DFT results

[DFT (PBEsol)] HfWO₅ (Pmn2₁), -0.5% [100] uniaxial strain: volume = 14.1 Å³ per atom
[PET-OMat-S (machine-learned potential)] Ba₂PbBi₂ (Cmc2₁): volume = 42.9 Å³ per atom
[DFT (PBE)] ZrMo₂NbN₄ (Cmmm), at the lattice parameters of ZrTi₂NbN₄: density of states within about 0.2 eV of the Fermi level = 0.603 states/eV per atom
[MACE-MPA-0 (machine-learned potential)] NaNbSe₂ (P6₃/mmc), (0001) biaxial strain, ε_∥ = +2.4%, ε_⊥ = 0: lowest optical phonon at the zone centre (negative if imaginary) = 29.05 cm⁻¹
[SevenNet-0 (machine-learned potential)] RuNiGe₂ (P2₁) (remark: without LO-TO splitting): highest zone-center phonon = 257 cm⁻¹
[DFT (PBE)] MnSiN₂ (manganese silicon nitride) (Cm), ε = -4.5% along [001], all other strain components zero: magnetic moment = 0.00 μB per atom
[GLLB-SC] HfSiC2 (P63mc): hole mass (harmonic mean over directions) = 0.779 m_e
[DFT (PBEsol)] CuZr (Cm), +1% equibiaxial strain in (001): density of states within about 0.2 eV of the Fermi level = 0.990 states/eV per atom
[r2SCAN meta-GGA] In6Se5S, sheet: lattice constant a = 4.011 Å, lattice constant b = 20.82 Å, mean distance to the nearest neighbour = 2.620 Å, height between the outermost atoms = 5.372 Å, shortest distance from In to its first shell of neighbours = 2.538 Å, longest distance from In to its first shell of neighbours = 2.798 Å
[DFT (PBEsol)] Cs₂K₂NCl (Pm), at the lattice parameters of Cs₂Rb₂NCl: density of states within about 0.4 eV of the Fermi level = 0.288 states/eV per atom
[SevenNet-0 (machine-learned potential)] Mg₂ZrGeO₆ (R3): bulk modulus = 139 GPa
[revTPSS] Sc₂Cd₃SnO₈ (Cm), +1% [001] uniaxial strain: hole mass (harmonic mean over directions) = 3.483 m_e
[PET-OMAD-S (machine-learned potential)] ordered In₀.₅Al₀.₅BN₂ (P3m1): formation energy = -0.48 eV per atom
[SevenNet-l3i5 (machine-learned potential)] MoRu₃ (P6₃/mmc): volume = 14.4 Å³ per atom
[DFT (PBE)] ordered WNbSe₃.₅Te₀.₅ (Pm), +3% equibiaxial strain in (001): computed band gap = 0.00 eV
[SevenNet-0 (machine-learned potential)] BaPbF6 (R-3m): formation energy = -2.67 eV per atom